Calculated properties

isolated slab with 5 metal-atom layers built from bulk ferroelectric Pca21 ZrO2 in the (111) orientation, polar axis c, with 1 × (O replaced by 2 Cl) on each face per 46 Å² cell | one-shot HSE06 on r2SCAN+rVV10 orbitals and geometries (remark: not checked against measurements) | energy of the crystal that it was cut from relative to the bulk monoclinic (P21/c) phase 62.4 meV per cation
t-HfO2 (110) slab in vacuum (P42/nmc, 6 cation layers), indexed on a 3.6 × 3.6 × 5.2 Å cell, with 1 × (O added as a peroxide) on each face per 26 Å² cell | LDA on r2SCAN+rVV10 geometries (remark: not checked against measurements) | energy of the crystal that it was cut from relative to the bulk monoclinic (P21/c) phase 114.6 meV per cation
isolated slab with 8 metal-atom layers built from bulk ferroelectric Pca21 Hf0.5Zr0.5O2 in the (001) orientation, polar axis c, Hf and Zr in alternate planes, with 2 × (O replaced by 2 F) on each face per 26 Å² cell, faces named by its polarization as cut | HSE06 on r2SCAN+rVV10 geometries (remark: not checked against measurements) | energy of the crystal that it was cut from relative to the bulk monoclinic (P21/c) phase 67.1 meV per cation